Simulation summary

[DD-r2SCANH with spin-orbit coupling] LaGaOS2 [Pbcm, No. 57]: minimum direct energy gap less the fundamental gap with the dielectric-dependent hybrid DD-r²SCANH = 0.03 eV
[DD-r2SCANH] ErCuW2O8 [P2/c, No. 13] (remark: 4f levels left out): minimum direct energy gap less the fundamental gap with the dielectric-dependent hybrid DD-r²SCANH = 0.19 eV